[r2SCAN] La2Pd4Pt2Ge (space group I4/mmm): electric field gradient Vzz at Pt = -18.7 ×10²¹ V/m², Pt quadrupolar asymmetry parameter ηQ = 0.00
[r2SCAN] Rh4AuZnGa2 (space group P4/mmm): electric field gradient Vzz at Au = -1.45 ×10²¹ V/m², Au quadrupolar asymmetry parameter ηQ = 0.00, absolute value of eQV_zz/h at the gold nucleus = 19.2 MHz, highest Au NQR frequency = 9.61 MHz
[r2SCAN] CeCoOs (space group Imma): electric field gradient Vzz at Os = -23.9 ×10²¹ V/m², Os quadrupolar asymmetry parameter ηQ = 0.40
[r2SCAN] RuPtGa2 (space group P4/mmm): electric field gradient Vzz at Pt = -15.3 ×10²¹ V/m², Pt quadrupolar asymmetry parameter ηQ = 0.00
[r2SCAN] Ba8In (space group I4/mmm): electric field gradient Vzz at In = 4.42 ×10²¹ V/m², absolute value of eQV_zz/h at the indium nucleus = 82.5 MHz, highest In NQR frequency = 13.8 MHz
[r2SCAN] CuAu2Zn4 (space group R-3m): electric field gradient Vzz at Au = 1.02 ×10²¹ V/m², Au quadrupolar asymmetry parameter ηQ = 0.00, absolute value of eQV_zz/h at the gold nucleus = 13.5 MHz, highest Au NQR frequency = 6.74 MHz
[r2SCAN] Sr2AuIn6 (space group P-3m1): electric field gradient Vzz at Au = -3.61 ×10²¹ V/m², Au quadrupolar asymmetry parameter ηQ = 0.00
[r2SCAN] Zr2Co2Ir (space group Immm): electric field gradient Vzz at Ir = 22.0 ×10²¹ V/m², Ir quadrupolar asymmetry parameter ηQ = 0.60, absolute value of eQV_zz/h at the iridium nucleus = 433 MHz, highest Ir NQR frequency = 229 MHz
[r2SCAN] Y3Sc3IrTe2 (space group P-62m): electric field gradient Vzz at Ir = 17.2 ×10²¹ V/m², Ir quadrupolar asymmetry parameter ηQ = 0.00, absolute value of eQV_zz/h at the iridium nucleus = 340 MHz, highest Ir NQR frequency = 170 MHz
[r2SCAN] Zr2RhAu (space group Amm2): electric field gradient Vzz at Au = 32.0 ×10²¹ V/m², Au quadrupolar asymmetry parameter ηQ = 0.05, absolute value of eQV_zz/h at the gold nucleus = 424 MHz, highest Au NQR frequency = 212 MHz
[r2SCAN] Sr2Pd2Au (space group Immm): electric field gradient Vzz at Au = -27.0 ×10²¹ V/m², Au quadrupolar asymmetry parameter ηQ = 0.97, absolute value of eQV_zz/h at the gold nucleus = 357 MHz, highest Au NQR frequency = 204 MHz
[r2SCAN] CsNaHgF6 (space group P312): electric field gradient Vzz at Hg = 1.69 ×10²¹ V/m², Hg quadrupolar asymmetry parameter ηQ = 0.00, absolute value of eQV_zz/h at the mercury nucleus = 15.8 MHz, highest Hg NQR frequency = 7.90 MHz
[r2SCAN] Y2HfAu6 (space group C2/m): electric field gradient Vzz at Hf = -1.21 ×10²¹ V/m², Hf quadrupolar asymmetry parameter ηQ = 0.96, absolute value of eQV_zz/h at the hafnium nucleus = 98.7 MHz, highest Hf NQR frequency = 19.0 MHz
[r²SCAN+U] SrEuMnO4 (space group I4mm): electric field gradient Vzz at Sr = -3.91 ×10²¹ V/m², absolute value of eQV_zz/h at the strontium nucleus = 28.8 MHz, highest Sr NQR frequency = 4.80 MHz, electric field gradient Vzz at Mn = 3.19 ×10²¹ V/m², absolute value of eQV_zz/h at the manganese nucleus = 25.4 MHz, highest Mn NQR frequency = 7.63 MHz
[r2SCAN] La2Sn (space group I4/mmm): electric field gradient Vzz at Sn = 0.54 ×10²¹ V/m², Sn quadrupolar asymmetry parameter ηQ = 0.03
[r2SCAN] Co3Ir (space group Pmm2): electric field gradient Vzz at Ir = 4.47 ×10²¹ V/m², Ir quadrupolar asymmetry parameter ηQ = 0.78, absolute value of eQV_zz/h at the iridium nucleus = 88.2 MHz, highest Ir NQR frequency = 48.4 MHz